Simulation summary

A neutral Er monovacancy (V(Er)) in Er1 Pd1 Sn1 (P-62m, no. 189) (Er-rich chemical potentials) was studied in r2SCAN meta-GGA, where its E_f equals 3.49 eV.